{"formula": "aqueous cleavage of the Sn-O bond of Sn(CH3)(OH)2-OSn(OH)2CH3 (a cluster model of a tin-oxo resist) by two HF", "case": "1 M preassembled etchant plus 3 more explicit water molecules, initial binding of the incoming ligand at the metal, not the lowest channel identified", "xc": "r2SCAN-D4/SMD//B3LYP-D4", "remark": "this method missed its lab check; the metal has fewer neighbors than in many solids, so may react far more easily than its film; the metal may hold too few waters; ωB97M-V's barriers on metals are below measured ones; forms with a further bridge, which can be much lower, were left out", "largest free energy barrier at 25 °C measured from the reactants or any preceding minimum [kJ mol⁻¹]": 37.1}
{"formula": "Cu2O", "sg": "Pn-3m", "case": "Cl on O's site next to N on O's site, charge 0, atom: Cu with 1 O at 1.88 Å, 1 N at 1.89 Å, 5 Cu at 2.43 to 2.48 Å and 1 Cl at 2.80 Å, part of the defect", "xc": "PBEsol ΔSCF on r2SCAN geometries", "remark": "such values missed their lab check, which had only other elements", "Cu 2p binding energy shift with respect to the pristine bulk [eV]": 0.16}
{"formula": "elementary step MoF6* → MoF5* + F* on Si-terminated MoSi2(112) (tetragonal phase) at an initial F* coverage of 7.3 nm⁻²", "case": "slab area 1.24 × 10⁻¹⁴ cm² per cell", "xc": "rev-vdW-DF2", "remark": "this method missed its lab check on clean surfaces' barriers; the surface itself rearranges; the layer rearranges into a higher form than its reference, and a lower one may exist; may include a further rebuilding of the surface; the saddle is mainly another motion than the bond's breaking", "activation energy (Ea) relative to the adsorbed reactant state [eV]": 0.41}
{"formula": "BN", "sg": "P63/mmc", "case": "layered hexagonal structure, in tension along [2-1-10], other stresses relaxed", "xc": "r2SCAN+rVV10", "remark": "past the first instability in r2SCAN+rVV10", "shortest B–N bond length at peak stress among bonds present in the unstrained crystal [Å]": 1.38, "d_max(B–N) at peak stress over pairs that are neighbors at zero strain [Å]": 1.85}
{"formula": "gas-phase ligand exchange PtH(CH3)2Cp + SiH4 → PtH2(CH3)Cp + SiH3CH3", "xc": "PW6B95-D3(BJ)//ωB97X-D3(BJ)", "remark": "not checked against measurements", "activation enthalpy ΔH‡ at 298 K for the singlet pathway from isolated reactants [kJ mol⁻¹]": 186.3}
{"formula": "wurtzite GaN", "sg": "P63mc", "case": "Mn on Ga's site next to P on N's site, in its lowest form at each charge", "xc": "DD-r2SCAN", "remark": "not checked against measurements", "lowest eigenvalue of the elastic dipole tensor in charge state +2, with the Fermi level at the VBM (positive for lattice expansion) [eV]": 11.2, "elastic dipole tensor, middle principal component, q = +2, EF at VBM, positive if the defect expands the lattice [eV]": 19.2, "elastic dipole tensor, max. principal value (q = +2, EF at VBM, > 0 for expansion) [eV]": 19.2}
{"formula": "Ta3 supported on trimethylsilylated α-cristobalite SiO2(101) with OSiMe3 and OH surface densities of 2.4 and 2.4 nm⁻², respectively", "case": "minimum-energy configuration found, non-reacted with the surface", "xc": "rev-vdW-DF2", "remark": "the same calculation in r2SCAN+rVV10 missed its lab check; an atom lies within the surface; may include a change of the surface itself; rests on an intact structure that is metastable against reacting with the surface", "energy to remove one atom from the cluster as an isolated adatom [eV]": 5.24}
{"formula": "O interstitial near the interfaces of a ZrO2/SiO2/Si(001) gate stack", "case": "0.9 Å into the amorphous SiO2 from interface 1, the upper (001) face of Si against SiO2, bonded to 2 Si at charge +1, bonded to 2 Si at charge -2, Fermi level at the VBM of Si, against O2 molecules", "xc": "HSE06", "remark": "one site in one model; the defect moves or rebonds away from this site; not converged with the cell's size; its depth differs with its charge; not checked against measurements", "E_f (q = -2) [eV]": -1.72}
{"formula": "InGaZnO4 (space group R3m) with 6.25% Sc substitution on the Zn sublattice (7.7×10²⁰ cm⁻³)", "case": "crystalline, separate Ga and Zn layers, periodic dopants (q = 0), undoped r2SCAN cell, w/o SOC", "xc": "LAK on r2SCAN geometries", "remark": "not checked against measurements", "electron–dopant scattering potential (rms matrix element × cell volume) for states 0.60 Å⁻¹ apart and 1.09 eV from the band edge [eV Å³]": 12}
{"formula": "gaseous AlMe2(OAc)", "case": "name: (acetato)dimethylaluminium", "xc": "binary-encounter-Bethe (BEB) theory on G0W0 levels//ωB97X-D3(BJ)", "remark": "not checked against measurements", "total ionization cross section at an incident electron energy of 12 eV [Å²]": 0.349, "total ionization cross section at an incident electron energy of 15 eV [Å²]": 1.82, "total ionization cross section at an incident electron energy of 20 eV [Å²]": 5.53, "total ionization cross section at an incident electron energy of 30 eV [Å²]": 11.1, "total ionization cross section at an incident electron energy of 50 eV [Å²]": 15.7, "total ionization cross section at an incident electron energy of 70 eV [Å²]": 16.8}
{"formula": "pre-reactive complex in the gas-phase reaction of ZrF4 with CH3CH(CH3)OH forming Zr(CH3CH(CH3)O)F3 and HF", "case": "multiplicity = 1", "xc": "ωB97X-D3(BJ)", "Zr–F distance (bond broken in the reaction) [Å]": 1.93, "Mayer bond order of the Zr–F bond broken in the reaction": 0.83, "H–O distance (bond broken in the reaction) [Å]": 0.97, "Mayer bond order of the H–O bond broken in the reaction": 0.94, "r(Zr–O) for the bond made in the reaction [Å]": 2.33, "Zr-O Mayer bond order (bond formed by the reaction)": 0.26}
{"formula": "gaseous SnH3(SiH3)", "case": "name: trihydrido(silyl)tin", "xc": "binary-encounter-Bethe (BEB) theory on G0W0 levels//ωB97X-D3(BJ)", "remark": "not checked against measurements", "electron energy at which the ionization cross section peaks [eV]": 56}
{"formula": "Si(100) 2×1 with both atoms of every dimer bearing one H", "case": "etch step (*Si)2SiCl2 + Cl2(g) → (*Si)SiCl3 + *SiCl (Cl2 breaking the Si-Si back bond; once the site has reacted with 1 HCl), periodic surface cell, 1.18 nm² in area", "xc": "r2SCAN+rVV10", "remark": "not checked against measurements", "E_ads before reaction (negative = bound) [eV]": -0.28}
{"formula": "heavily oxygen-doped AlP (F-43m, 1.5×10²¹ dopant atoms/cm³ on 6.25% of the phosphorus sites)", "case": "neutral dopant in a 3m configuration, repeated periodically, cell clamped at the dopant-free r2SCAN lattice, SO coupling ignored", "xc": "TASK on r2SCAN geometries", "remark": "not checked against measurements", "shift ΔE of the lowest CBM-derived majority-spin level upon doping [eV]": -1.220, "spectral weight of the lowest majority-spin level of the split conduction band minimum [%]": 10, "energy change from undoped to doped crystal for the second-lowest majority-spin sublevel of the conduction band minimum [eV]": 0.000, "w2 of the split conduction band minimum (majority spin) [%]": 65, "shift on doping of the third-lowest level of the split conduction band edge (majority spin) [eV]": 0.447, "spectral weight of the third-lowest CBM-derived level (majority spin) [%]": 19}
{"formula": "hafnon (HfSiO4)", "case": "substitutional boron on the silicon site next to a silicon antisite on the hafnium site, charge -2, spin 1/2, about Cs symmetry, nucleus: O with 2 Si at 1.63 to 1.80 Å and 1 Hf at 2.38 Å, 1.8 Å from the atom with the most spin", "xc": "PBEsol on HSE06 geometries", "¹⁷O isotropic hyperfine coupling constant [MHz]": -109, "A_dip(¹⁷O) (A∥ = A_iso + 2A_dip) [MHz]": -6.68, "CQ(¹⁷O) [MHz]": -4.13, "spin-up minus spin-down electron count in the atom's Voronoi cell [electrons]": 0.053}
{"formula": "bare bixbyite Y2O3(111)", "case": "recoil ejection of O from the surface, O atom 1.36 Å below the topmost atom, with 4 O-Y bonds to the surface, 11.09 eV recoil along the outward surface normal, 1.94 nm² cell, 0 K, single trajectory", "xc": "r2SCAN molecular dynamics", "normal kinetic energy of the O atom at 4.7 fs [eV]": 10.64, "normal kinetic energy of the O atom at 9.56 fs [eV]": 9.45, "normal kinetic energy of the O atom at 13.92 fs [eV]": 7.88, "normal kinetic energy of the O atom at 19.81 fs [eV]": 5.73, "normal kinetic energy of the O atom at 26.75 fs [eV]": 4.07, "normal kinetic energy of the O atom at 33.46 fs [eV]": 3.12}
{"formula": "monolayer of MoS2", "case": "one impact of a neutral 50 eV Ar atom, incident at 75° from the normal, on a line that passes 1.18 Å from S at the top and 0.63 Å from S at the top, slab at 0 K, depths below the host's highest atom, negative above it", "xc": "r2SCAN molecular dynamics", "remark": "one trajectory, not a mean", "E_kin,slab(t = 0.8 fs) [eV]": 0.00, "E_kin,slab(t = 5 fs) [eV]": 0.00, "E_kin,slab(t = 9.2 fs) [eV]": 0.00, "E_kin,slab(t = 13.4 fs) [eV]": 0.00, "E_kin,slab(t = 17.6 fs) [eV]": 0.00, "E_kin,slab(t = 21.8 fs) [eV]": 0.00}
{"formula": "amorphous indium gallium zinc oxide with an atomic ratio of In:Ga:Zn = 3:1:1", "case": "O atom (neighbours Ga at 1.86 Å (which has 4 O), Ga at 1.91 Å (3 O), In at 2.07 Å (5 O); 2.64 Å from the defect) at an O vacancy with one H 2.4 Å away (charge 0; as H on metal; the missing O was bonded to 3 In and 1 Ga; the metals nearest to the vacant site are Ga at 1.6 Å, In at 2.3 Å, In at 2.5 Å, In at 3.6 Å and Ga at 3.8 Å)", "xc": "HSE06 on r2SCAN geometries", "remark": "a learned potential made the glass; it may ionize in a larger cell; this form is never the stable one in HSE06", "s-orbital spin population in the atom's PAW sphere [electrons]": 0.015, "p-orbital spin population in the atom's PAW sphere [electrons]": 0.046}
{"formula": "trifluoroacetylacetone (enol) adsorbed on bare C54-TiSi2(001)", "case": "non-dissociative adsorption, θ = 0.64 nm⁻²", "xc": "r2SCAN+rVV10", "remark": "the thin slab distorts; the surface is metastable, as it has a lower form", "length of the shortest adsorbate-to-surface F-Ti bond [Å]": 2.26, "length of the shortest adsorbate-to-surface O-Ti bond [Å]": 1.89, "length of the shortest adsorbate-to-surface C-Si bond [Å]": 2.05, "largest change in C–O bond distance upon adsorption [Å]": 0.166, "largest change in C-C bond length on adsorption [Å]": 0.126, "largest change in C–F bond distance upon adsorption [Å]": 0.073}
{"formula": "amorphous HfO2 surface with OH at an areal density of 6.7 nm⁻²", "case": "Al atom (in C6H19AlN3; bonded to 3 N, and to O of the surface) of reacted Al(NMe2)3 (turned into C6H19AlN3 (with H from the slab, on Hf and O)), adsorption density 0.84 nm⁻²", "xc": "PBEsol ΔSCF on r2SCAN+rVV10 geometries", "remark": "not checked against measurements; one small patch, and a learned potential made the glass; other products may be lower", "core-level Al 2p3/2 binding-energy shift (relative to Al bonded to 3 N in gaseous Al(NMe2)3) [eV]": -0.05}
{"formula": "α-Al2O3", "case": "substitutional magnesium on the aluminum site next to a missing aluminum atom, most favourable atomic arrangement for each defect charge", "xc": "DD-r2SCAN", "remark": "the spin is unsure; the supercell may bias an open shell's anisotropy; not checked against measurements", "lowest eigenvalue of the elastic dipole tensor in charge state -1, with the Fermi level at the VBM (positive for lattice expansion) [eV]": -2.2, "elastic dipole tensor, middle principal component, q = -1, EF at VBM, positive if the defect expands the lattice [eV]": 13.6, "elastic dipole tensor, max. principal value (q = -1, EF at VBM, > 0 for expansion) [eV]": 21.2}
{"formula": "free-standing β-Ga2O3 (100) slab (C2/m phase) with 6 cation layers", "case": "hkl for a, b, c = 12.2, 3.0, 5.8 Å, (2×1) lateral supercell, no adsorbates, 2 Mg_Ga and 1 V_O in each 35 Å² surface cell, dopants in the first subsurface cation layer", "xc": "r2SCAN+rVV10", "remark": "this method missed its lab check", "energy of segregation from the centre of the film (negative if favourable) [eV per Mg]": -0.111}
{"formula": "Bi_Ta in a-Ta50C25N25", "case": "average over sites", "xc": "RPBE on r2SCAN geometries", "remark": "not checked against measurements; a learned potential made the glass; only 1 site gave a value; sites were chosen for an easy hop of the host's atom", "vacancy exchange barrier with a neighboring Ta vacancy [eV]": 0.09}
{"formula": "gaseous VPhCl3⁻", "case": "triplet, anion of: trichloro(phenyl)vanadium", "xc": "ωB97X-D3(BJ)", "distance from the vanadium centre to a ligand carbon atom [Å]": 2.050, "distance from the vanadium centre to a ligand chlorine atom [Å]": 2.250, "min ∠C-V-Cl [deg]": 106, "∠(C–V–Cl)_max [deg]": 107, "smallest ∠(Cl–V–Cl) [deg]": 112, "widest angle at vanadium between two V–Cl bonds [deg]": 113}
{"formula": "N on Si's site with added H near the interface of pseudomorphic Si0.75Ge0.25 on Si(001)", "case": "0.3 Å deep in Si0.75Ge0.25, measured from interface 1", "xc": "r²SCAN", "remark": "one site in one model; shallow levels aren't counted; the passivant doesn't stay bonded at the defect", "equilibrium defect charge state across the full band gap of Si0.75Ge0.25 [e]": 0.00}
{"formula": "Si2 V1", "sg": "P6_222", "case": "unsupported (10-10) film with a thickness of 1.13 nm, made, 17 atomic planes, both surfaces truncated at the Si plane 0.64 Å above the next Si plane, current in the [1-210] direction at 300 K", "xc": "RPBE on rescaled r2SCAN geometries", "remark": "not checked against measurements; functionals differ widely on its moments", "ballistic conductance divided by width (Gb/W) [G₀/nm]": 4.03, "G_ballistic/A [×10¹⁵ S/m²]": 0.272, "specific ballistic conductance (G/A) divided by its bulk value": 0.654, "σ/σ_bulk (same constant τ)": 0.552, "percentage of ballistic conductance carried by majority-spin electrons [%]": 50}
{"formula": "Al1 C1 V2", "sg": "P6_3/mmc", "case": "diffusion of interstitial zinc", "xc": "PBEsol on r2SCAN geometries", "remark": "not checked against measurements", "activation energy for migration within the (001) plane [eV]": 0.46, "upper limit on the migration energy for diffusion in all three dimensions [eV]": 7.05, "highest saddle-point energy along the Zn diffusion path relative to bulk Zn [eV]": 3.22}
{"formula": "4H-SiC", "case": "substitutional oxygen on the carbon site next to substitutional titanium on the silicon site, 4H polytype, charge +1, spin 1/2, on the hexagonal site of C and the quasi-cubic site of Si, about Cs symmetry, nucleus: O with 3 Si at 1.90 to 1.92 Å and 1 Ti at 2.13 Å, part of the defect, 2.13 Å from the atom with the most spin", "xc": "HSE06", "¹⁷O isotropic hyperfine coupling constant [MHz]": -1.67, "A_dip(¹⁷O) (A∥ = A_iso + 2A_dip) [MHz]": -2.68, "CQ(¹⁷O) [MHz]": 4.21, "asymmetry parameter of the electric-field-gradient (EFG) tensor": 0.06, "spin-up minus spin-down electron count in the atom's Voronoi cell [electrons]": 0.035, "p-orbital spin population in the atom's PAW sphere [electrons]": 0.004}
{"formula": "V_O in amorphous Sn-Zn-O (Sn:Zn = 1:2 at. ratio)", "case": "Fermi energy at EC, chemical potential set by ½O2", "xc": "HSE06 (relaxed in HSE06)", "remark": "a learned potential made the glass; not checked against measurements; some of its traps are shallow in r2SCAN, and may ionise in a larger cell", "site-to-site variation (standard deviation) of ΔHf for the defect with charge 0 [eV]": 0.34}
{"formula": "uncovered (111) face of iridium", "case": "band of the antisymmetric Mo-F stretch of F bonded to Ir and Mo (one mode per cell) at the reacting site after the step MoF6 → MoF5* + F*, computational cell 1.0 nm² in area", "xc": "rev-vdW-DF2", "remark": "the product may have lower forms", "bond length averaged over the stretching bonds [Å]": 2.145}
{"formula": "aqueous equilibrium [Y(C3H2O4)(H2O)5]⁺ + C3H2O4²⁻ ⇌ [Y(C3H2O4)2(H2O)5]⁻", "case": "ligand, in any protonation state: malonate", "xc": "r2SCAN-D4/SMD//B3LYP-D4 with 12 explicit outer waters", "remark": "the same calculation in ωB97M-V/SMD missed its lab check; the method's mean absolute error on like measurements is 2.9 log units", "lg K for complex formation at 25 °C": 3.3}
{"formula": "anion-substituted WZ AlN ([As] = 8.33% of anions)", "case": "Al48N44As4 cell relaxed to zero stress, spatially uniform P reversal passing through the layered hexagonal configuration", "xc": "HSE06 on r2SCAN+rVV10 geometries", "remark": "not checked against measurements", "polarization switching barrier [meV per formula unit]": 361.3}